cotunnite-type PbF2 / HSE06 / calculated minimum direct band gap 5.39 eV [measured: PbF2 (cubic, Fm-3m): band gap = 5.0 eV]
SrTeO3 (P213) / r²SCAN / enthalpy of formation -2.07 eV atom⁻¹
BiAuBa2 (Fm-3m), share: 40 / HSE06 with 40% exact exchange / HSE06 band gap with 40% exact exchange 0.95 eV
P2NBrCl6 (C2/c) / r²SCAN+D4 / enthalpy of formation -0.72 eV atom⁻¹
BeCsAs (P63/mmc) / r²SCAN / magnetic moment per atom 0.00 μB per atom
Cr2BeB3 (P63/mmc) / r²SCAN / maximum local magnetic moment 0.39 Bohr magnetons / μ_0M_s 0.00 T / abs((N_↑ − N_↓)/(N_↑ + N_↓)) at EF 0.0 % / energy of the lowest non-ferromagnetic order relative to the ferromagnetic state -2 meV per magnetic atom
Co4Ca (I4/mmm) / PBE / ρ_calc 6.09 g cm⁻³ / cohesive energy of the solid 4.25 eV atom⁻¹ / density of states at the Fermi energy 0.70 per eV per atom
KFeF4 (Cmc21) / r²SCAN+rVV10 / maximum local magnetic moment 3.91 Bohr magnetons / μ_0M_s 0.00 T / energy of the lowest non-ferromagnetic order relative to the ferromagnetic state -105 meV per magnetic atom
MoO3 (Cmcm) / r²SCAN / ρ_calc 4.58 g cm⁻³ / E_hull (compound itself excluded from the hull) 52 meV per atom / cohesive energy of the solid 5.56 eV atom⁻¹ [measured: MoO3 (orthorhombic, Pnma): density = 4.692 g/cm³, cohesive energy = 2136 kJ/mol (atomization energy at 0 K)]
MoSi2 (P6222) / PBE / enthalpy of formation -0.47 eV atom⁻¹ [measured: MoSi2 (I4/mmm): formation enthalpy = -134 kJ/mol, or -0.463 eV/atom (298 K)]
MoCoN2 (P63/mmc) / r²SCAN / maximum local magnetic moment 2.26 Bohr magnetons / μ_0M_s 0.00 T / energy of the lowest non-ferromagnetic order relative to the ferromagnetic state -79 meV per magnetic atom
berdesinskiite (V2TiO5) / r²SCAN / magnetic moment per atom 0.00 μB per atom
MoLiN2 (R3m) / r²SCAN / atomic volume 9.6 Å³/atom
VMg2O3 (C2/m) / r²SCAN / enthalpy of formation -2.72 eV atom⁻¹
BeBa3S4 (I-43m) / PBE / enthalpy of formation -1.63 eV atom⁻¹
CrCuCl3 (R-3c) / PBE / maximum local magnetic moment 3.51 Bohr magnetons / μ_0M_s 0.45 T / abs((N_↑ − N_↓)/(N_↑ + N_↓)) at EF 100 % / energy of the lowest non-ferromagnetic order relative to the ferromagnetic state 6 meV per magnetic atom